DFT results

| crystal | space group | system | theory | remark | ω_max(Γ) [cm-1] |
|---|---|---|---|---|---|
| K2PdSe2 | Immm | - | GGA-PBEsol | without LO-TO splitting | 235 |
| Ta₂Cu | P2₁/m, monoclinic | - | r²SCAN | without LO-TO splitting | 213 |
| ordered Mg₀.₅Hg₀.₅S | C2/m, monoclinic | - | PET-MAD-S 1.6 (machine-learned potential) | without LO-TO splitting | 377 |
| SrPtBi₂ | Cmmm, orthorhombic | - | HSE06 | without LO-TO splitting | 153 |
| Sn₃Pt₂S₈Se₂ | P3m1, trigonal | -0.5% [112̄0] uniaxial strain | r2SCAN+D3(BJ) | without LO-TO splitting | 366 |
| AgAl₇ | Fm3̄m, cubic | - | GGA-PBEsol | without LO-TO splitting | 330 |
| Ni₂AgCuIn₂ | P3m1, trigonal | - | GGA-PBEsol | without LO-TO splitting | 211 |
| K2MgPbTe4 | I-42m | - | HSE06 | without LO-TO splitting | 242 |